| compound | symmetry | method | width of the hyperbolic range of photon energy [eV] | chroma C* | lightness L* | redness a* | yellowness b* | least plasma energy over polarisations [eV] |
|---|---|---|---|---|---|---|---|---|
| Sr3YIr8 | R3m | r²SCAN | 0.00 | 6 | 88 | -2 | 6 | 2.82 |